Calculated properties

According to r2SCAN+rVV10 with HSE06 band edges, half-Heusler YPtSb(110) grown on cubic InP(110) has a barrier height for holes going from the film to the substrate of 1.19 eV and a barrier height for electrons going from the substrate to the film of 0.447 eV.
According to r2SCAN+rVV10, a rhombohedral NiS(11-20)/Td-TaIrTe4(001) junction has an interfacial work of separation of 0.369 J/m², a closest atomic contact across the interface of 3.18 Å and an interfacial contact potential of 1.09 eV.
At the r2SCAN+rVV10 with HSE06 band edges level, P42/mnm TaO2(100) on P-62m CaP(10-10) (remark: this method failed a lab check: a barrier's change between two metals on one substrate) shows an n-type SBH of 0.103 eV and a p-type SBH of 0.924 eV.
At the HSE06 level, Ba2GeTe2Se2 (space group P21/m, No. 11) shows a computed minimum direct band gap of 1.57 eV and a computed E_gap with SO coupling of 1.41 eV.